Calculated properties

At the r²SCAN level, AlGaO₄Pb in Cc, No. 9 (remark: doubtful: it includes the strain energy of another functional's geometry) shows an energy of mixing from PbGa2O4 and PbAl2O4 in the Ama2 structure of 4.836 meV/atom.